DFT results

compound & case & functional & remark & log10 of the net rate per site in s⁻¹ at 150 °C, ignoring competing reactions & log10 of the net rate per site in s⁻¹ at 250 °C, ignoring competing reactions & log10 of the net rate per site in s⁻¹ at 350 °C, ignoring competing reactions & log10 of the net rate per site in s⁻¹ at 450 °C, ignoring competing reactions \\
\hline
Cl-terminated Si(100)-(2×1), one Cl per surface dimer atom & reaction Ru(tmm)(CO)3 → Ru(tmm)(CO)2* + CO (Ru(tmm)(CO)3 = tricarbonyl(trimethylenemethane)ruthenium), A = 1.18 nm², P = 10 Pa & transition-state theory on rev-vdW-DF2//r2SCAN+rVV10 & this method missed its lab check on sticking probabilities & -18.0 & -14.3 & -11.8 & -10.0 \\